First-principles data

Compound, Symmetry, Case, Method, Remark, Result
clean (111)B surface of GaAs with 2×2 reconstruction, -, "neutral Te atom on As's site, 1.66 nm² surface cell", rev-vdW-DF2//r2SCAN+rVV10, r2SCAN+rVV10 missed its lab check; the dopant has lost some of that site's bonds, segregation energy from the fifth atomic layer to the top atomic layer (a site that bears an adatom) (negative if favourable) -0.39 eV
the gas-phase ligand exchange Co(Me-amd)2 + SiH2Cl2 → Co(Me-amd)Cl + SiH2ClN(C(CH3)(NCH3))(CH3), -, "Me-amd: N,N'-dimethylacetamidinate", PW6B95-D3(BJ)//ωB97X-D3(BJ), not checked against measurements, reaction enthalpy at 298 K -27.6 kJ/mol
individual W adatom on Pt(111) in the presence of 0.25 ML of coadsorbed I, -, -, r2SCAN+rVV10, this method missed its lab check on metal adatoms; the program warned about an electronic state; the slab's magnetism may be an artefact; the added element's arrangement is assumed, adsorption energy from the free atom (negative if bound) -7.335 eV
Hf(NH3)Cp2 adsorbed on Hf/N-terminated HfN(100), -, -, rev-vdW-DF2, "some starts fell apart, so it may be short-lived", net Bader charge on the adsorbate -1.27 e; work function change on adsorption (one adsorbate per 1.54 nm²) -0.21 eV; highest harmonic wavenumber of the adsorbate 3403 cm-1
zinc-blende GaAs, F-43m, "C on As's site next to a vacancy of As, net spin 1 μB at charge +1 and 0 μB at charge 0", DD-r2SCAN, one charge is never the lowest (negative U); from an extrapolated curve; such values missed their lab check, "relaxation energy (charge +1, from the geometry of charge 0) 0.72 eV"
2H-AlN, -, "Zr(Al)-Hf(Al) pair, charge +1, spin 1/2, about C1 symmetry, nucleus: Al with 4 N at 1.87 to 1.91 Å, 3.09 Å from the atom with the most spin", DD-PBE0 on HSE06 geometries, -, quadrupole coupling eQVzz/h of ²⁷Al -3.26 MHz; net spin on the atom (in its Voronoi cell) 0.067 electrons
glassy In2O3, -, "O atom (bonded to 4 In; 2.80 Å from the defect) at interstitial H (charge -1; as a hydroxyl; nearest metals In at 2.6 Å, In at 2.7 Å, In at 2.8 Å, In at 2.8 Å and In at 2.9 Å)", r²SCAN, "not checked against measurements; a learned potential made the glass; metals trap two of the electrons, and in HSE06 such forms are almost never as stable as charge +1; includes a lasting rearrangement of the glass; without the cell's charged background, about 0.2 eV higher per unit of positive charge; with the core hole its sign may differ", initial-state O 1s binding-energy shift (relative to its element's mean in the defect-free film) 0.19 eV; initial-state O 1s binding-energy shift (relative to the same atom without the defect) -0.10 eV
c-Si, -, "Al(Si)-Al(Si) pair, M_tot = 0 μ_B at q = 0, M_tot = 1 μ_B at q = -1", HSE06 + one-dimensional multiphonon theory, "from an extrapolated curve; such values missed their lab check badly, and real capture can be far faster", direct multiphonon capture cross-section at 150 K (hole capture at charge -1) 1.2e-14 cm²; direct multiphonon capture cross-section at 450 K (hole capture at charge -1) 1.7e-14 cm²; direct multiphonon capture coefficient at 300 K (hole capture at charge -1) 2.1e-07 cm³/s; activation energy of the capture cross-section near 300 K (hole capture at charge -1) 0.01 eV
layered hexagonal (held flat) GaN with Fe on 4.17% of the cation sites, -, "stress-free, one quasi-random Ga46Fe2N48 cell", r2SCAN+rVV10, not checked against measurements, lattice constant a 3.306 Å; lattice constant c 4.692 Å
a Si vacancy with added 2 H near the interface of HfO2 on Si(001), -, "3.1 Å into the Si from interface 1, the upper (001) face of Si against HfO2", HSE, one site in one model; includes a wider rearrangement of the stack; its rebonding leaves an atom further out short of a bond; not checked against measurements, passivation reaction energy (negative if exothermic) exchanging atoms with H2 molecules (Fermi level at mid-gap of Si) -0.92 eV
"hydroxylated β-Ga2O3(010), with 5.8 terminal OH and 5.8 bridging OH per nm²", -, "reaction O-In(acac)2* + H2O → O-In(OH)(acac)* + Hacac (co-reactant's ligand exchange; following O-H* + In(acac)3 → O-In(acac)2* + Hacac; the grafted In is bonded to one O and two OH of the surface), 1.37 nm² cell", transition-state theory on rev-vdW-DF2//r2SCAN+rVV10, r2SCAN+rVV10 missed its lab check on barriers; a higher saddle may lie on the way; a lower path may exist; the barrier may be largely the molecule's release from another site; the reference surface relaxed to a lower form, "log10 of the rate constant of crossing the barrier in s⁻¹ (from the adsorbed state, 400 °C) 2.0"
Nb-Al compound NbAl3, "I4/mmm, No. 139", "vacancy-assisted K migration, occupying the Al lattice site, associated with a missing Al atom", optB86b-vdW on r2SCAN geometries, not checked against measurements, solute-vacancy binding energy (positive if they attract) 0.33 eV
B adatom on W(211), -, -, transition-state theory on RPBE with PBEsol's prefactor, "the same calculation in r2SCAN+rVV10 missed its lab check on barriers; the saddle lies beneath the surface; the prefactor is assumed, and may be tenfold off", rate per path of hopping in the second easiest direction (25 °C) 2.9e-12 s⁻¹; rate per path of hopping in the second easiest direction (100 °C) 2.6e-07 s⁻¹; rate per path of hopping in the second easiest direction (250 °C) 0.11 s⁻¹; rate per path of hopping in the second easiest direction (400 °C) 160 s⁻¹
amorphous In-Ga-Zn oxide (In:Ga:Zn = 4:1:1), -, "O atom (bonded to 4 In; 3.71 Å from the defect) at interstitial H (charge -1; as H on metal; nearest metals In at 1.8 Å, In at 3.1 Å, In at 3.4 Å, In at 3.5 Å and In at 3.5 Å)", LAK on r2SCAN geometries, such values missed their lab check; a learned potential made the glass; usually not the lowest form at this charge, quadrupole coupling C_Q of ¹⁷O -3.14 MHz
reaction Ir(MeCp)(cod)* → Ir(MeCp)* + cod* on Ir(111) precovered with 7.4 O per nm², -, "1.61 nm² cell, cod: 1,5-cyclooctadiene", RPBE//rev-vdW-DF2, DFT didn't follow the whole path; it binds differently on the clean surface; the clean surface's value is doubtful, "energy of the transition state less that on the clean surface, both relative to the gas -0.35 eV"
the aqueous cleavage of the Si-O bond of Si(OH)3-OH by acid hydrolysis with H3O⁺, -, "6 further explicit waters, etchant at 1 mol/L, associative path", ωB97M-V/SMD//B3LYP-D4, "this method missed its lab check; in ωB97M-V/SMD it lies below a neighboring minimum, so is no barrier from that side; probably too high, as the hydronium must stay beside the bond", "Gibbs energy of the first transition state relative to the separated reactants (Si-O forms and H transfer, 25 °C) 58.5 kJ/mol; Gibbs energy of the second transition state relative to the separated reactants (H transfer, 25 °C) 57.7 kJ/mol"